DFT results

According to r²SCAN, C3 N4 Ti8 in P4_332, no. 212 has a magnetization M of 0.0 μB per atom.
According to vdW-DF3-opt2, RbPb2IBr4 in I4/mcm has a magnetization M of 0.0 μB per atom.
According to r2SCAN+rVV10, Cs1 Te2 Tl1 in I4/mcm, no. 140 has a magnetization M of 0.0 μB per atom.
At the r2SCAN+U+rVV10 level, Cu1 O4 S1 in P-1, no. 2 shows a magnetization M of 0.0 μB per atom.
According to r2SCAN+U, Ba2 Fe2 Ge1 O7 in Cc, no. 9 has a magnetization M of 0.0 μB per atom.
According to r²SCAN, C5 N3 Ti16 in Cm, no. 8 has a magnetization M of 0.0 μB per atom.
According to r²SCAN, Ba3 K1 Mg1 N8 Ta3 in P2_1/c, no. 14 has a magnetization M of 0.0 μB per atom.
At the r²SCAN level, Ba3 Nb2 O9 in P1, no. 1 shows a magnetization M of 0.0 μB per atom.